Simulation summary

Compound, Symmetry, System, Functional, Result
Mg₂SnSiN₄, "I4̄, No. 82", "(100) face, 9.5 Å thin film", DFT-PBE, conduction band minimum below the vacuum level 5.3 eV
W₃GeSi₅, "Imm2, No. 44", "(010) face, 19.5 Å thin film", DFT-PBE, "near-Fermi-level density of states (DOS, window half-width ≈ 0.2 eV) 0.364 states/eV per atom"
LaCo₂Ge, "R3̄m, No. 166", "neutral vacancy on the germanium sublattice, relative to the pure elements, supercell of 32 atoms", MACE-MPA-0 (machine-learned potential), energy of formation 2.9 eV
LaLu₃Zr₄O₁₄, "R3̄m, No. 166", -, DFT-PBEsol, ρ 7.290 g/cc; ⟨dNN⟩ 2.123 Å; lattice constant a 7.397 Å; c-axis lattice parameter 18.07 Å; avg. distance from La to its 8 NNs 2.490 Å; avg. distance from Lu to its 8 NNs 2.414 Å